Computed values

* La5Co2Al2 in Pbam, no. 55: r²SCAN formation enthalpy -0.21 eV/atom
* Cr3Ru in P4/mmm, no. 123: r²SCAN interband ε2 at 0.5 eV 58, interband ε2 at 0.75 eV 34, interband ε2 at 1 eV 27, interband ε2 at 1.25 eV 26, interband ε2 at 1.5 eV 28, interband ε2 at 2 eV 35
* Li2NpMo2O10 in P-1, no. 2: r2SCAN+U net magnetic moment μ 0.07 μB/atom
* YAuSe2 in Ama2: r²SCAN computed band gap 1.14 eV
* LaNiGa in P2_1/c, no. 14: r²SCAN interband ε2 at 3 eV 15, interband ε2 at 5 eV 7.3
* FeRu2Ir9 in P4/mmm, no. 123: r²SCAN DOS at the Fermi level 0.75 per eV per atom
* MgP8N14 in Cmcm: r²SCAN average QTAIM charge of Mg 1.77 e, average QTAIM charge of P 3.65 e, average QTAIM charge of N -2.21 e
* orthorhombic Sr2Ge: r²SCAN compression modulus 30 GPa
* Co5Ga in C2/m, no. 12: r²SCAN net magnetic moment μ 1.42 μB/atom
* Ba3SrPu2O9 in C2/m: HSE06 computed band gap 2.64 eV
* La2NiZnC in P4/mmm, no. 123: r²SCAN computed band gap 0.00 eV
* NiPd3Se8 in C2/m, no. 12: r2SCAN+rVV10 DOS at the Fermi level 0.40 per eV per atom